First-principles data

Q: What does HSE give for PbGeTeSe (R3m)?
A: The calculated electronic band gap is 0.96 eV.

Task: estimate the r²SCAN+rVV10 result for SbSn4Te7 (P-3m1, no. 164).
Answer: calculated electronic band gap 0.00 eV

Q: What does r²SCAN+rVV10 give for BaCu2SnTe4 (Ama2)?
A: The calculated electronic band gap is 0.56 eV.

Task: estimate the HSE result for zirconium germanate (I4_1/amd, no. 141).
Answer: calculated electronic band gap 6.31 eV

Task: estimate the HSE result for Cs2GePb (I4_1cd, no. 110).
Answer: calculated electronic band gap 1.10 eV

Task: estimate the HSE result for Tc2N (P63/mmc).
Answer: calculated electronic band gap 0.00 eV

Q: What does HSE give for B4GeO7 (Pmn2_1, no. 31)?
A: The calculated electronic band gap is 5.57 eV.

Q: What does HSE give for Bi3InO16Ta4 (P1, no. 1)?
A: The calculated electronic band gap is 4.17 eV.

As measured, V2O5 (Pmmn) has a band gap of 2.35 eV.
Task: estimate the r²SCAN+U result for vanadium pentoxide (P2_1/c, no. 14).
Answer: calculated electronic band gap 1.94 eV

Q: What does HSE give for CuHgGaTe3 (Cm)?
A: The calculated electronic band gap is 0.49 eV.

Q: What does HSE give for ordered AlAs0.2P0.8 (Cmc2_1, no. 36)?
A: The calculated electronic band gap is 2.59 eV.

Q: What does r²SCAN give for LiAuZn2 (Fm-3m)?
A: The calculated electronic band gap is 0.00 eV.

Task: estimate the HSE result for ilmenite potassium metaantimonate.
Answer: calculated electronic band gap 4.70 eV

Q: What does r²SCAN give for Mn2NSe (I-42d, no. 122)?
A: The calculated electronic band gap is 0.00 eV.

Q: What does r²SCAN+U give for HfHgO8V2 (I-4, no. 82)?
A: The calculated electronic band gap is 2.23 eV.

Q: What does HSE give for Pb4Se5Sr (R-3m, no. 166)?
A: The calculated electronic band gap is 1.12 eV.